Simulation summary

compound	space group	experiment	functional	result
HT-CuCN	R3m	CuCN (phase not stated): refractive index 1.8 (at 589 nm, middle principal value)	HSE06, on the structure from r2SCAN, of the electrons alone	n (HSE06) 1.812; HSE06 birefringence 0.492
Ni11Fe4S16	No. 121	-	r²SCAN	maximum local magnetic moment 3.18 μB; spontaneous magnetization 0.00 T; abs(P(E_F)) 80 %; energy of the lowest non-ferromagnetic order relative to the ferromagnetic state 25 meV per magnetic atom